1. triclinic HfZr<sub>2</sub>S<sub>3</sub>Te<sub>3</sub> [P1], ultrathin sheet, layer count 2: HSE06+D3(BJ) (remark: doubtful) computed direct band gap 0.522 eV
2. monoclinic LaSbP<sub>2</sub> (010) [Cm], d<sub>slab</sub> = 15.9 Å: DFT (r2SCAN) (remark: doubtful: the gap is so narrow that the bands may be crossed or inverted) computed direct band gap 0.235 eV
3. monoclinic SrCuBiS<sub>3</sub> (001) [P2<sub>1</sub>/m], d<sub>slab</sub> = 8.4 Å: hybrid DFT (HSE06) computed direct band gap 2.517 eV
4. cubic LaOH [F-43m]: hybrid DFT (HSE06) computed direct band gap 4.969 eV
5. BiSe2 [C2/m], sheet, 2 layers: HSEsol+SOC computed direct band gap 1.233 eV
6. monoclinic ordered Mg<sub>0.5</sub>Cd<sub>0.5</sub>S (010) [Cm], d<sub>slab</sub> = 4.1 Å: hybrid DFT (HSE06) computed direct band gap 3.838 eV
7. SnS [Cmc21], sheet, 5 layers: hybrid DFT (HSE06) computed direct band gap 1.695 eV; vs measured: bulk SnS (orthorhombic, Pnma): smallest direct gap 1.3 eV (approximate)
8. monoclinic LaAsP [P2<sub>1</sub>/c]: HSEsol+SOC computed direct band gap 1.257 eV
9. triclinic As<sub>2</sub>OS<sub>2</sub> [P1], ultrathin sheet, 1L: HSE06+D3 computed direct band gap 2.864 eV
10. monoclinic Ca<sub>5</sub>ZnO<sub>6</sub> (010) [C2/m], d<sub>slab</sub> = 5.0 Å: vdW-DF3-opt2 computed direct band gap 0.950 eV
11. orthorhombic In<sub>3</sub>AsSSe<sub>2</sub> (100) [Pmn2<sub>1</sub>], d<sub>slab</sub> = 8.2 Å: DFT (PBEsol) computed direct band gap 1.148 eV
12. RbScTe2 [R-3m], (11-20) surface, 4.3 Å film: HISS computed direct band gap 3.012 eV
13. KInO2 [P63/mmc], (11-20) surface, 6.6 Å film: HISS computed direct band gap 4.056 eV
14. rhombohedral CsLaSTe (11-20) [R3m], d<sub>slab</sub> = 6.7 Å: hybrid DFT (HSE06) computed direct band gap 2.239 eV
15. rhombohedral K<sub>2</sub>Na<sub>2</sub>HgAs<sub>2</sub> [R-3m]: HISS computed direct band gap 1.496 eV
16. orthorhombic ordered InSe<sub>0.5</sub>S<sub>0.5</sub> [Imm2], ultrathin sheet, layer count 2: HISS computed direct band gap 2.418 eV, directionally averaged hole effective mass (harmonic mean) 4.891 m0